First-principles data

crystal, symmetry, system, method, conduction band minimum below the vacuum level [eV]
SrSiO3 (010), "P2_12_12_1, no. 19", "O-terminated, with O beneath, from the bulk band edges", hybrid DFT (HSE06), 2.38